Calculated properties

| Formula | Space group | Functional | Remark | ΔE_mix vs. Cmmm Nb6MoMn and Cmmm V6MoMn [meV per atom] |
|---|---|---|---|---|
| NbV5MoMn | Amm2 | BEEF-vdW | doubtful: it includes the strain energy of another functional's geometry | 29.98 |